Simulation summary

## ZnCdS2 (I-42d), (110) face, film 7.9 angstroms in thickness
LDA results
remark: doubtful: it includes the strain energy of another functional's geometry
surface energy: 0.56 J m⁻²

## Ga2Sc2La (I4/mmm), (100) face, film 8.8 angstroms in thickness
LDA results
remark: doubtful: it includes the strain energy of another functional's geometry
surface energy: 1.32 J m⁻²

## Sn2AgPd (P-3m1), (10-10) face, film 10.8 angstroms in thickness
MACE-MPA-0 (machine-learned potential) results
surface energy: 0.61 J m⁻²

## Hg3CdSe2Te2 (R3m), (11-20) face, film 11.2 angstroms in thickness
MACE-MPA-0 (machine-learned potential) results
surface energy: 0.11 J m⁻²

## Ti2Pt3Zn (C2/m), (100) surface, 4.1 Å film
HSE06 results
remark: doubtful: it includes the strain energy of another functional's geometry
surface energy: 1.86 J m⁻²

## IrV9 (C2/m), (010) face, film 6.3 angstroms in thickness
SevenNet-0 (machine-learned potential) results
surface energy: 2.71 J m⁻²

## Rh2Ti (Cmmm), (010) face, film 11.8 angstroms in thickness
HSE06 results
remark: doubtful: it includes the strain energy of another functional's geometry
surface energy: 2.62 J m⁻²

## InRh2Ba (R-3m), (10-10) face, film 5.3 angstroms in thickness
HSE06 results
remark: doubtful: it includes the strain energy of another functional's geometry
surface energy: 0.77 J m⁻²

## OsHfAs (P-62m), (10-10) face, film 11.3 angstroms in thickness
HSE06 results
remark: doubtful: it includes the strain energy of another functional's geometry
surface energy: 2.24 J m⁻²

## ZnMgSrGe2 (I-4m2), (100) face, film 6.6 angstroms in thickness
AM05 results
remark: doubtful: it includes the strain energy of another functional's geometry
surface energy: 1.02 J m⁻²

## ScPtGa (Pnma), (010) surface, 8.7 Å film
HISS+SOC results
remark: doubtful: it includes the strain energy of another functional's geometry
surface energy: 1.82 J m⁻²

## HfTaSi2C4 (P3m1), (11-20) surface, 4.9 Å film
PET-OMat-S (machine-learned potential) results
surface energy: 1.81 J m⁻²